DFT results

Calculations on Zn₂Au₂Mg₃(100) surface (Cmmm) (film 10.1 angstroms in thickness) with r²SCAN+SOC (remark: doubtful) yield a density of states within about 0.2 eV of the Fermi level of 0.320 states/eV per atom.